Calculated properties

OsC3O3I2 (space group C2/m), osmium-189 Mössbauer spectra; r2SCAN+rVV10; isomer shift against a source of ¹⁸⁹Ir (Os): 0.04 mm/s
MnTb3B7 (space group Cmcm); r²SCAN; states at the Fermi level: 0.21 per eV per atom
Al5RhSc6 (space group Cmmm); r²SCAN; mean Bader basin volume (Sc): 12.0 Å³; mean Bader basin volume (Rh): 28.3 Å³; mean Bader basin volume (Al): 25.0 Å³
Cu2Mg4Ca (space group Cmmm); r²SCAN; electrons per atom (filled shells, Cu 3d): 9.9; band centre from the Fermi level (filled shells, Cu 3d): -3.02 eV